Simulation summary

[DFT (r2SCAN)] tetragonal (P42/nmc) HfO2 with Y on 12.5% of the cation sites and compensating vacancies on 3.12% of the O sites, with the dopants clustered on neighbouring sites, no external stress, supercell composition Hf₂₈Y₄O₆₂ (remark: not checked against measurements; the tetragonal cell is distorted, and is tetragonal only on average): shortest edge length of the pseudo-cubic unit cell = 5.093 Å, intermediate edge length of the pseudocubic cell = 5.117 Å, longest pseudocubic axis = 5.193 Å
[HSE06 on r²SCAN+rVV10 geometries] antipolar orthorhombic (Pbca) HfO₂ doped with 12.5 cat.% Te, fully relaxed, single Hf₂₈Te₄O₆₄ SQS (remark: not checked against measurements): relative energy (polar Pca2_1 phase = 0) = 12.3 meV per formula unit